Calculated properties

## Pd<sub>2</sub>Cu<sub>3</sub>In [P-62m, hexagonal]
AM05 results
formation energy from the elements: -0.2 eV/atom

## Na<sub>2</sub>S [Pnma, orthorhombic]
HSE06 results
highest Γ-point phonon frequency of the simulation cell: 259.2 cm⁻¹